Calculated properties

Fe2PdAu intermetallic in P4/mmm, No. 123 by r²SCAN → Fe magnetic moment 3.23 Bohr magnetons, Pd magnetic moment 0.30 Bohr magnetons, Au magnetic moment 0.14 Bohr magnetons